RPBE//r2SCAN+rVV10 run on TiN(111) ending in a complete oxygen layer at the would-be nitrogen sites, with every third O atom bonded to H, reaction O-H* + Hf(OtBu)4 → O-Hf(OtBu)3* + tBuOH (Hf(OtBu)4 = tetrakis(tert-butoxo)hafnium), supercell area of 1.62 nm² (remark: not checked against measurements; the gaseous product is hardly bound there) finished: energy of the adsorbed products relative to the separated reactants = 2.06 eV
r2SCAN+rVV10 run on aminated m-HfO2(001) with 3.8 bridging NH2/nm² and 3.8 bridging OH/nm², reaction N-H* + HfCl4 → N-HfCl3* + HCl, supercell area of 1.06 nm² (remark: not checked against measurements; the slab has a lower form) finished: energy of the adsorbed products relative to the separated reactants = -1.43 eV, overall reaction energy, separated reactants to separated products = -0.97 eV, E_des of the gaseous product = 0.46 eV
transition-state theory on rev-vdW-DF2//r2SCAN+rVV10 run on hydroxylated monoclinic ZrO2(-111), with 4.5 bridging OH per nm², carrying the product of O-H* + Mo(MeCp)(CO)2(NO) → O-Mo(CO)2(NO)* + MeCpH, reaction Mo(CO)2(NO)* + H2 → MoH(CO)2(NO)* + H* (with that H on an atom that held the fragment), 1.33 nm² cell, gas at 10 Pa (remark: not checked against measurements; the reference surface relaxed to a lower form) finished: Arrhenius parameter Ea for the rate constant from the adsorbed state at 250 °C = 0.54 eV, lg(k/s⁻¹) for the reaction starting from the adsorbed state, 250 °C = 4.2, log10(k_rev/s⁻¹) at 250 °C = 2.1, lg(rf / s⁻¹) per site, reverse reaction excluded, T = 250 °C = -2.9
transition-state theory on rev-vdW-DF2//r2SCAN+rVV10 run on clean (111) surface of copper, reaction [C2F3O2]* + Ru(tmm)(CO)3 → [C2F3O2]Ru(tmm)(CO)2* + CO (Ru(tmm)(CO)3 = tricarbonyl(trimethylenemethane)ruthenium) at a full inhibitor layer of CF3COOH (bound by CF3COOH → C2O2F3* + ½ H2; 6.1 per nm²), less one molecule per cell,, 1.48 nm² slab cell, gas phase at 10 Pa (remark: not checked against measurements; a higher saddle may lie on the way; no saddle was found; the products lie above the transition state; with estimated vibrations) finished: base-10 logarithm of the per-site net rate in s⁻¹ at 150 °C, assuming no competing reactions = -24.8, base-10 logarithm of the per-site net rate in s⁻¹ at 250 °C, assuming no competing reactions = -20.2, base-10 logarithm of the per-site net rate in s⁻¹ at 350 °C, assuming no competing reactions = -17.0
r2SCAN+rVV10 run on amorphous Al2O3 with 7.2 OH per nm², carrying the product of O-H* + Ru(C6H6)(chd) → O-Ru(C6H6)(chd·H)*, H2 adsorbed, 1.11 nm² cell (remark: one patch of a glass that a learned potential made; the slab has a lower form) finished: shortest H–O distance between the molecule and the surface (H in the molecule, O in the surface) = 2.74 Å, Bader charge of the adsorbate = -0.01 e
transition-state theory on rev-vdW-DF2//r2SCAN+rVV10 run on amorphous SiO2 with 4.1 OH per 100 Å² of surface, reaction O-H* + Ir(MeCp)(chd) → O-Ir(chd)* + MeCpH (Ir(MeCp)(chd) = (1,3-cyclohexadiene)(methylcyclopentadienyl)iridium), 1.45 nm² slab cell, gas phase at 10 Pa (remark: not checked against measurements; one patch of a glass that a learned potential made; the slab has a lower form) finished: Arrhenius-form activation energy for release of the gaseous product from the surface at 250 °C = 1.29 eV, common logarithm of k_des in s⁻¹ for the volatile product at 250 °C = 6.3
RPBE//r2SCAN+rVV10 run on clean (10-10) surface of ruthenium, reaction RuO4 → RuO3* + O*, supercell area of 0.92 nm² (remark: r2SCAN+rVV10 missed its lab check on barriers; a higher saddle may lie on the way; its electronic state is in doubt; other bonds change too; r2SCAN+rVV10's magnetism here may be an artefact) finished: transition-state level, with the zero of energy at the separated reactants = -4.69 eV
transition-state theory on optB88-vdW//r2SCAN+rVV10 run on clean (110) surface of molybdenum, reaction C4H9S* + H2 → BuSH + H* at a full inhibitor layer of butanethiol (bound by BuSH → C4H9S* + ½ H2; 5.9 per nm²), 1.54 nm² slab cell, gas phase at 10 Pa (remark: r2SCAN+rVV10 missed its lab check on layers' densities and losses; a higher saddle may lie on the way; an upper limit) finished: log10 of the reaction probability per impingement at T = 250 °C = -15.8
transition-state theory on r2SCAN+rVV10 run on disordered RuO2 layer on Ru(0001), with 3.8 OH per nm² (a model of ruthenium's native oxide), dimethylbis(methylcyclopentadienyl)hafnium adsorbed, 1.57 nm² cell, gas at 10 Pa (remark: not checked against measurements; one patch of a glass that a learned potential made) finished: log10 θeq of the intact molecule at 250 °C, neglecting reactions = -2.2
transition-state theory on optB88-vdW//r2SCAN+rVV10 run on clean (110) surface of tungsten, reaction HfCl4 → HfCl3* + Cl* at a full inhibitor layer of phenylphosphonic acid (bound by PhPO3H2 → PC6H6O3* + ½ H2; 2.0 per nm²), less one molecule per cell,, 1.48 nm² slab cell, gas phase at 10 Pa (remark: not checked against measurements; other bonds change too; with estimated vibrations) finished: base-10 logarithm of the per-site net rate in s⁻¹ at 150 °C, assuming no competing reactions = 4.0, base-10 logarithm of the per-site net rate in s⁻¹ at 250 °C, assuming no competing reactions = 3.5, base-10 logarithm of the per-site net rate in s⁻¹ at 350 °C, assuming no competing reactions = 3.1
transition-state theory on r2SCAN+rVV10 run on model native oxide of Mo: a-MoO3, 4.1 OH nm⁻², bis(cyclopentadienyl)ruthenium adsorbed, supercell area of 1.46 nm² (remark: not checked against measurements; a structure isn't fully relaxed; an electron probably moves on adsorption; one patch of a glass that a learned potential made; the adsorbed molecule is an ion) finished: Arrhenius Ea for molecular desorption at 250 °C = 0.98 eV, log₁₀ of the Arrhenius prefactor for desorption of the intact molecule, in s⁻¹, at 250 °C = 15.8, log10[k_des,mol (s⁻¹)] at 150 °C = 4.1, log10[k_des,mol (s⁻¹)] at 250 °C = 6.4, log10[k_des,mol (s⁻¹)] at 350 °C = 7.9, log10[k_des,mol (s⁻¹)] at 450 °C = 8.9
HSE06-D3(BJ)//r2SCAN+rVV10 run on hydrogen-terminated silicon (110) surface with one H atom on each topmost Si, reaction Si-H* + Hf(NEtMe)4 → Si-Hf(NEtMe)3* + HNEtMe (Hf(NEtMe)4 = tetrakis(ethylmethylamido)hafnium), supercell area of 1.25 nm² (remark: r2SCAN+rVV10 missed its lab check on barriers; a higher saddle may lie on the way) finished: transition-state level, with the zero of energy at the separated reactants = -0.19 eV
transition-state theory on r2SCAN+rVV10 run on bare Co(0001), reaction C4H10O3P* + H2 → BuPO3H2 + H* at a full inhibitor layer of butylphosphonic acid (bound by BuPO3H2 → PC4H10O3* + ½ H2; 5.4 per nm²), 1.47 nm² cell, gas at 10 Pa (remark: this method missed its lab check on layers' densities and losses) finished: log10(k_rev/s⁻¹) at 250 °C = 8.1, Arrhenius-form activation energy for release of the gaseous product from the surface at 250 °C = 1.20 eV, base-10 logarithm of the Arrhenius A factor for release of the gaseous product from the surface, in s⁻¹, at 250 °C = 21.8, common logarithm of k_des in s⁻¹ for the volatile product at 250 °C = 10.2, log10 of the reaction probability per impingement at T = 250 °C = -10.8
rev-vdW-DF2//r2SCAN+rVV10 run on (0001)-oriented β-Si3N4 surface exposing 6.0 Si-H sites/nm² and 6.0 NH sites/nm², reaction N-H* + RuCp2 → N-Ru(C5H5)* + CpH (RuCp2 = bis(cyclopentadienyl)ruthenium), supercell area of 1.50 nm² (remark: not checked against measurements; other bonds change too) finished: overall reaction energy, separated reactants to separated products = 1.52 eV
optB88-vdW//r2SCAN+rVV10 run on wurtzite CoO(0001) with 5.7 bridging OH per nm² (a model of cobalt's native oxide), reaction O-[C3H9Si]* + Hf(NMe2)4 → O-Hf(NMe2)3* + [C3H9Si]NMe2 (Hf(NMe2)4 = tetrakis(dimethylamido)hafnium) at a full inhibitor layer of (dimethylamino)trimethylsilane (bound by SiMe3(NMe2) + H* → SiC3H9* + C2H7N; 2.8 per nm²), 1.40 nm² cell (remark: not checked against measurements; other bonds change too; this method nearly closes the oxide's gap) finished: overall reaction energy, separated reactants to separated products = 0.15 eV
transition-state theory on optB88-vdW//r2SCAN+rVV10 (no better than guessing on published processes) run on Ge(100)-(2×1), with one H on each dimer atom versus amorphous SiO2 with 4.1 OH per nm², initial uptake of AsH3 with no inhibitor, precursor at 10 Pa (remark: r2SCAN+rVV10 missed its lab check on sticking probabilities; first steps on ideal surfaces, not a film's selectivity; one patch of a glass that a learned potential made; the limits are for a further step that takes 1 s or no time; the slab has a lower form; this approach missed its lab check on selectivity; uptake on H-terminated Ge may be too low) finished: lower bound on log10 of the ratio of the uptake rate on H-terminated Ge to that on SiO2 at 400 °C = 3.3, lower bound on log10 of the ratio of the uptake rate on H-terminated Ge to that on SiO2 at 500 °C = 3.0, lower bound on log10 of the ratio of the uptake rate on H-terminated Ge to that on SiO2 at 600 °C = 2.7, upper bound on log10 of the ratio of the uptake rate on H-terminated Ge to that on SiO2 at 400 °C = 5.3, upper bound on log10 of the ratio of the uptake rate on H-terminated Ge to that on SiO2 at 500 °C = 4.6, upper bound on log10 of the ratio of the uptake rate on H-terminated Ge to that on SiO2 at 600 °C = 4.2